Calculated properties

rhombohedral Li4SrSb2 (space group R-3m) by PET-MAD-S 1.6 (machine-learned potential) -> G_VRH 25.76 GPa, Hill Young's modulus EH 60.20 GPa, single-crystal elastic constant C11 75.90 GPa, single-crystal elastic constant C12 11.60 GPa, single-crystal elastic constant C13 8.27 GPa, single-crystal elastic constant C33 65.40 GPa